Computed values

Ru(cyclo[CH2CHCHCHCHCH])(cymene) adsorbed on Ru(10-15), cymene: p-cymene | r2SCAN+rVV10//rev-vdW-DF2 (remark: the same calculation in rev-vdW-DF2 missed its lab check) | E_form (ref. Ru(s), CH4(g), H2(g)) 11.58 eV